{"compound": "amorphous Ga2O3", "system": "H atom (no metal; nearest O at 2.28 and 2.31 Å) with the most spin in its sphere at interstitial H (charge 0; as unbonded H; nearest metals Ga at 2.4 Å, Ga at 2.4 Å, Ga at 2.5 Å, Ga at 2.7 Å and Ga at 3.0 Å)", "method": "r2SCAN meta-GGA", "remark": "a learned potential made the glass; this form is never the stable one in HSE06", "s-like net spin within the atom's PAW radius [electrons]": 0.342}
{"compound": "a-InGaZnO4 (cooling rate 3 K/ps)", "system": "In atom (neighbours O at 2.07, 2.08, 2.21, 2.27, 2.31 and 2.37 Å; nearest metal Zn at 3.06 Å; 4.49 Å from the defect) at an O vacancy (charge +1; the missing O was bonded to 1 In, 1 Ga and 1 Zn; nearest metals Ga at 1.6 Å, Zn at 1.8 Å, In at 2.0 Å, Zn at 3.4 Å and In at 3.4 Å)", "method": "r2SCAN meta-GGA", "remark": "a learned potential made the glass; this form is never the stable one in HSE06", "s-like net spin within the atom's PAW radius [electrons]": 0.005, "p-projected spin density integrated over the atomic PAW sphere [electrons]": 0.003, "d contribution to the atomic spin moment inside the PAW sphere [electrons]": 0.001}
{"compound": "amorphous In-Zn oxide (In:Zn = 1:1)", "system": "O atom (neighbours Zn at 1.98 Å (which has 4 O), In at 2.18 Å (6 O), In at 2.19 Å (5 O), Zn at 2.29 Å (4 O); 2.3 Å from the defect) at interstitial H (charge 0; as H on metal; nearest metals Zn at 1.7 Å, Zn at 1.8 Å, In at 3.0 Å, In at 3.1 Å and Zn at 3.2 Å)", "method": "LAK on r2SCAN geometries", "remark": "a learned potential made the glass; the structure isn't a minimum in HSE06; this form is never the stable one in HSE06", "s-like net spin within the atom's PAW radius [electrons]": 0.004, "p-projected spin density integrated over the atomic PAW sphere [electrons]": 0.125}
{"compound": "In-Ga-Zn oxide (amorphous, 1:2:1 metal atomic ratio)", "system": "O atom (neighbours Ga at 1.84 Å (which has 3 O), Ga at 1.90 Å (4 O), Ga at 1.92 Å (4 O); 2.83 Å from the defect) at an O vacancy (charge +1; the missing O was bonded to 3 Ga; nearest metals Ga at 1.8 Å, Ga at 1.9 Å, Ga at 2.1 Å, Zn at 2.7 Å and Ga at 3.6 Å)", "method": "LAK on r2SCAN geometries", "remark": "a learned potential made the glass; this form is never the stable one in HSE06", "s-like net spin within the atom's PAW radius [electrons]": 0.007, "p-projected spin density integrated over the atomic PAW sphere [electrons]": 0.060}
{"compound": "amorphous In-Ga-Zn oxide (In:Ga:Zn = 2:1:3)", "system": "In atom (neighbours O at 2.09, 2.20, 2.24, 2.27 and 2.31 Å; nearest metal Zn at 2.96 Å; 1.83 Å from the defect) at an O vacancy holding one H (charge 0; as H on metal; the missing O was bonded to 2 In, 1 Ga and 1 Zn; nearest metals In at 1.7 Å, In at 1.8 Å, Ga at 2.5 Å, Zn at 2.6 Å and Zn at 3.2 Å)", "method": "r2SCAN meta-GGA", "remark": "a learned potential made the glass; this form is never the stable one in HSE06", "s-like net spin within the atom's PAW radius [electrons]": 0.048, "p-projected spin density integrated over the atomic PAW sphere [electrons]": 0.047, "d contribution to the atomic spin moment inside the PAW sphere [electrons]": 0.017}
{"compound": "In-Ga-Zn oxide (amorphous, 1:1:4 metal atomic ratio)", "system": "O atom (neighbours Ga at 1.93 Å (which has 3 O), Ga at 1.93 Å (4 O), Zn at 2.00 Å (5 O), Zn at 2.12 Å (4 O); 2.09 Å from the defect) at an O vacancy (charge +1; the missing O was bonded to 2 Ga and 1 Zn; nearest metals Ga at 1.6 Å, Zn at 1.8 Å, Ga at 2.0 Å, Ga at 3.3 Å and Ga at 3.4 Å)", "method": "LAK on r2SCAN geometries", "remark": "a learned potential made the glass; it may ionize in a larger cell; this form is never the stable one in HSE06", "s-like net spin within the atom's PAW radius [electrons]": 0.008, "p-projected spin density integrated over the atomic PAW sphere [electrons]": 0.034}
{"compound": "amorphous Ga-Zn mixed oxide with a molar Ga-to-Zn ratio of 2:1", "system": "Ga atom (neighbours O at 1.81, 1.84, 1.86 and 1.86 Å; nearest metal Zn at 3.12 Å; 4.67 Å from the defect) at an O vacancy (charge +1; the missing O was bonded to 2 Ga and 1 Zn; nearest metals Zn at 1.6 Å, Ga at 1.7 Å, Ga at 3.1 Å, Ga at 3.3 Å and Ga at 3.3 Å)", "method": "r2SCAN meta-GGA", "remark": "a learned potential made the glass; this form is never the stable one in HSE06", "s-like net spin within the atom's PAW radius [electrons]": 0.002, "p-projected spin density integrated over the atomic PAW sphere [electrons]": 0.002, "d contribution to the atomic spin moment inside the PAW sphere [electrons]": 0.001}
{"compound": "In-Ga-Zn oxide (amorphous, 1:3:6 metal atomic ratio)", "system": "In atom (neighbours O at 2.03, 2.06, 2.09 and 2.14 Å; nearest metal Zn at 3.19 Å; 5.13 Å from the defect) at an O vacancy (charge +1; the missing O was bonded to 4 Zn; nearest metals Zn at 1.9 Å, Zn at 2.0 Å, Zn at 2.3 Å, Zn at 2.5 Å and Zn at 2.6 Å)", "method": "r2SCAN meta-GGA", "remark": "a learned potential made the glass; it may ionize in a larger cell; this form is never the stable one in HSE06", "s-like net spin within the atom's PAW radius [electrons]": 0.006, "p-projected spin density integrated over the atomic PAW sphere [electrons]": 0.001, "d contribution to the atomic spin moment inside the PAW sphere [electrons]": 0.000}
{"compound": "amorphous In-Ga-Zn oxide (In:Ga:Zn = 3:1:1)", "system": "O atom (neighbours Ga at 1.92 Å (which has 3 O), Zn at 1.95 Å (4 O), In at 2.06 Å (4 O), In at 2.31 Å (5 O); 2.47 Å from the defect) at an O vacancy (charge +1; the missing O was bonded to 2 In, 1 Ga and 1 Zn; nearest metals Ga at 1.6 Å, In at 2.2 Å, In at 2.3 Å, Zn at 2.6 Å and Ga at 3.2 Å)", "method": "r2SCAN meta-GGA", "remark": "a learned potential made the glass; the structure isn't a minimum in HSE06; it may ionize in a larger cell; this form is never the stable one in HSE06", "s-like net spin within the atom's PAW radius [electrons]": 0.008, "p-projected spin density integrated over the atomic PAW sphere [electrons]": 0.059}
{"compound": "In-Ga-Zn oxide (amorphous, 2:1:2 metal atomic ratio)", "system": "In atom (neighbours O at 2.04, 2.14, 2.14, 2.27 and 2.29 Å; nearest metal In at 3.28 Å; 2.6 Å from the defect) at an O vacancy (charge +1; the missing O was bonded to 2 In, 1 Ga and 1 Zn; nearest metals Zn at 1.9 Å, In at 2.2 Å, Ga at 2.4 Å, In at 2.6 Å and Zn at 3.1 Å)", "method": "LAK on r2SCAN geometries", "remark": "a learned potential made the glass; it may ionize in a larger cell; this form is never the stable one in HSE06", "s-like net spin within the atom's PAW radius [electrons]": 0.007, "p-projected spin density integrated over the atomic PAW sphere [electrons]": 0.002, "d contribution to the atomic spin moment inside the PAW sphere [electrons]": 0.002}
{"compound": "In-Ga-Zn oxide (amorphous, 2:1:1 metal atomic ratio)", "system": "In atom (neighbours O at 2.03, 2.11, 2.13 and 2.38 Å; nearest metal In at 3.14 Å; 1.42 Å from the defect) with the most spin in its sphere at an O vacancy (charge +1; the missing O was bonded to 3 In and 1 Zn; nearest metals In at 1.4 Å, In at 2.5 Å, In at 2.6 Å, Zn at 2.6 Å and Zn at 3.6 Å)", "method": "HSE06 on r2SCAN geometries", "remark": "a learned potential made the glass; it may ionize in a larger cell; this form is never the stable one in HSE06", "s-like net spin within the atom's PAW radius [electrons]": 0.146, "p-projected spin density integrated over the atomic PAW sphere [electrons]": 0.049, "d contribution to the atomic spin moment inside the PAW sphere [electrons]": 0.003}
{"compound": "amorphous Ga-Zn mixed oxide with a molar Ga-to-Zn ratio of 5:1", "system": "Ga atom (neighbours O at 1.78, 1.85, 1.85 and 1.88 Å; nearest metal Zn at 2.99 Å; 3.89 Å from the defect) at an O vacancy (charge +1; the missing O was bonded to 3 Ga; nearest metals Ga at 1.6 Å, Ga at 2.0 Å, Ga at 2.1 Å, Zn at 3.1 Å and Ga at 3.1 Å)", "method": "LAK on r2SCAN geometries", "remark": "a learned potential made the glass; this form is never the stable one in HSE06", "s-like net spin within the atom's PAW radius [electrons]": 0.002, "p-projected spin density integrated over the atomic PAW sphere [electrons]": 0.002, "d contribution to the atomic spin moment inside the PAW sphere [electrons]": 0.001}